tetragonal indium(III) selenide in I41md by r²SCAN -> ordinary index of refraction n_o (E ⊥ c) 2.316, refractive index for light polarized along the c axis 2.247
orthorhombic RbSb(SO4)F2 in Pna21 by r²SCAN -> refractive index for light polarized along the a axis 1.607, refractive index for light polarized along the b axis 1.690, refractive index for light polarized along the c axis 1.590
W2MoSe6 in P3m1 by r²SCAN and r²SCAN+rVV10 -> ordinary index of refraction n_o (E ⊥ c) 3.803, refractive index for light polarized along the c axis 2.366
trigonal GaAlTeS in P3m1 by r²SCAN and r²SCAN+rVV10 -> ordinary index of refraction n_o (E ⊥ c) 2.750, refractive index for light polarized along the c axis 2.311